With rev-vdW-DF2, we obtain for SiI$_{3}$* dissociation to SiI$_{2}$* + I* on Si-terminated IrSi(011) (cell axes ordered b < a < c) (remark: not checked against measurements) a reaction energy with each species adsorbed separately of -0.77 eV.
With CCSD(T)//ωB97X-D3(BJ), we obtain for gaseous RhOBr (name: bromooxorhodium) (remark: not checked against measurements; spin-contaminated) an E(neutral) − E(anion) with both at the neutral equilibrium geometry of 2.51 eV.
Calculations on the reaction MoCl5(g) + 2 SiCl4(g) + 13/2 H2(g) → MoSi2(s) + 13 HCl(g) with RPBE//rev-vdW-DF2 (remark: this method missed its lab check, putting depositions too far uphill) yield an electronic reaction energy ΔE$_{r}$ of 4.59 eV, a Δ$_{r}$G at 200 °C, p$_{i}$ = 1 bar for every gas of 2.05 eV, a Δ$_{r}$G at 300 °C, p$_{i}$ = 1 bar for every gas of 1.51 eV and a Δ$_{r}$G at 400 °C, p$_{i}$ = 1 bar for every gas of 0.98 eV.
With transition-state theory on rev-vdW-DF2//r²SCAN+rVV10, we obtain for the reaction H* + H* → H2(g) (recombinative desorption) at neighbouring atoms of two dimers in one row (Si-H and Si-H) on hydrogen-passivated silicon (001) 2×1 surface with one buried P atom just under the reaction site (periodic surface cell, 2.36 nm²) (remark: r2SCAN+rVV10 missed its lab check on barriers) a log10 of k in 1/s for the activated step at a temperature of 400 °C of 2.7, a log10 of k in 1/s for the activated step at a temperature of 600 °C of 5.2, a log10 of k in 1/s for the activated step at a temperature of 800 °C of 6.8 and a log10 of k in 1/s for the activated step at a temperature of 1000 °C of 7.9.
With HSE06 on r²SCAN geometries, we obtain for a Ga atom (bonded to 4 O; 2.03 Å from the defect) at an O vacancy (charge 0; the missing O was bonded to 1 In, 2 Ga and 1 Zn; nearest metals In at 1.7 Å, Ga at 2.0 Å, Zn at 2.1 Å, Ga at 2.2 Å and In at 3.7 Å) in amorphous In-Ga-Zn oxide (In:Ga:Zn = 3:1:2) (remark: such values missed their lab check; a learned potential made the glass; it may ionize in a larger cell) a ⁷¹Ga QCC (C_Q) of 26.0 MHz.
With DFT (LDA), we obtain for wurtzite Al$_{0.75}$Sc$_{0.25}$N containing 8.33 at.% gallium relative to total cations ((0001) film, +3% biaxial strain, one Al$_{32}$Sc$_{12}$Ga$_{4}$N$_{48}$ SQS) (remark: the same calculation in HSE06 missed its lab check) a calculated bandgap energy (counting any defect levels) of 2.75 eV.
With hybrid DFT (HSE06), we obtain for Al_ad on free-standing ML 2H-MoSe$_{2}$ (remark: depends on the cell's size; not checked against measurements) a binding energy of the free neutral atom to the sheet (positive if bound) of 1.21 eV.
Calculations on the gas-phase ion-pair formation e⁻ + Nb(NtBu)Cl2 → NbCl2⁻ + NtBu⁺ (rearranged) + e⁻ with B2GP-PLYP-D3(BJ)//ωB97X-D3(BJ) (remark: not checked against measurements; a ground state's spin is unsure) yield a 0 K thermochemical threshold energy of 10.44 eV.
With r²SCAN ΔSCF on r²SCAN+rVV10 geometries, we obtain for a C atom (in C8H14HfNO; bonded to 3 H and N; one of 2 alike) of the adsorbed product of the step O-Hf(C5H5)(NMe2)2* + MeOH → O-Hf(C5H5)(NMe2)(OMe)* + HNMe2 (earlier: HfCp(NMe2)3 binds at O-H and loses NMe2 as HNMe2) on α-cristobalite SiO$_{2}$(101) surface with 4.9 single silanol groups per nm² (surface coverage 0.61 nm⁻²) (remark: its lab check passed, but had no case like this; the product may have lower forms) a BE(C 1s) relative to E$_{vac}$ of the surface prior to adsorption (single-line experimental calibration) of 290.89 eV.
With r²SCAN on r²SCAN+rVV10 geometries, we obtain for an O atom (bonded to C and Si, and to Si of the surface) of intact adsorbed SiMe3(OMe) on clean Si(100)-p(2×2) with buckled dimers (surface coverage 0.85 nm⁻²) (remark: at best metastable, as a reacted form is lower) a Q$_{Bader}$ of O (ground state) of -1.48 e, a Bader charge of O with the core hole (hole charge included) of -0.89 e and a screening electrons gained by the adsorbate with the core hole (Bader count, which overstates charge transfer) of 0.22.
With HISS, we obtain for self-trapped holes (a peroxide at charge +2) in amorphous InGaZnO4 (cooled at 3 K/ps) (on atoms within a few Å of an O site at the top of the valence band, originally bonded to Zn at 1.89 Å, Zn at 1.94 Å, Zn at 1.99 Å, Zn at 2.10 Å, Fermi level at the conduction band minimum, against the perfect film) (remark: a learned potential made the glass; not checked against measurements, and a related check on crystals missed; one site in one model) a formation energy in charge state +2 of 3.66 eV.
With DFT (LDA), we obtain for Hf$_{0.5}$Zr$_{0.5}$O$_{2}$:Be (6.25 cat%) in the monoclinic P21/c phase with compensating V_O on 3.12% of sites (cell and ions relaxed to zero stress, single Hf$_{15}$Zr$_{15}$Be$_{2}$O$_{62}$ SQS cell) (remark: not checked against measurements) an energy relative to the polar orthorhombic Pca2_1 phase of -38.4 meV per formula unit.
With ωB97X-D3(BJ), we obtain for gaseous MoO(OEt)⁻ (triplet, anion of: ethoxooxomolybdenum) a minimum Mo–O distance between central atom and ligand of 1.703 Å, a longest center-to-ligand Mo–O distance of 1.919 Å and a θ_O-Mo-O of 142 °.
Calculations on an In atom (neighbours O at 2.12, 2.12, 2.14 and 2.27 Å; H at 1.78 and 2.34 Å; nearest metal Ga at 3.07 Å; 1.78 Å from the defect) at an O vacancy holding two H (charge 0; as two H on metals; the missing O was bonded to 2 In and 1 Ga; nearest metals Ga at 1.9 Å, In at 2.1 Å, In at 2.2 Å, Ga at 3.6 Å and In at 3.7 Å) in amorphous indium gallium oxide with an atomic In:Ga ratio of 1:1 with DFT (r2SCAN) (remark: not checked against measurements; a learned potential made the glass; with the core hole its sign may differ) yield an initial-state In 1s core-level shift (CLS) from the mean In binding energy in the defect-free film of 0.02 eV and a change in the atom's initial-state In 1s binding energy on introducing the defect of 0.02 eV.
Calculations on gaseous GeCl2(OH) (name: dichloro(hydroxo)germanium) with r²SCAN-D4//ωB97X-D3(BJ) (remark: not checked against measurements) yield an ionization energy without geometry relaxation of 9.42 eV, a first adiabatic ionization energy of 8.35 eV, an E(neutral) − E(anion) with both at the neutral equilibrium geometry of 2.33 eV, an adiabatic electron affinity of 3.38 eV and a first VDE of the corresponding monoanion of 4.16 eV.
Calculations on ZnO (space group P6_3mc) doped with 5.9×10²⁰ cm⁻³ of F replacing 1.39% of the O atoms (neutral dopants on a regular lattice, r2SCAN cell of the dopant-free crystal, SOC off) with DFT (r2SCAN) (remark: the same calculation in HSE06 missed its lab check) yield a calculated change in the gap between the host-like VBM and CBM on doping of -0.027 eV.